First-principles data

Calculations on Y2MgIrO6 (space group P21/c) with r²SCAN yield a valence-band separation E_v1 − E_v2 within the VBM spin channel of 0.00 eV.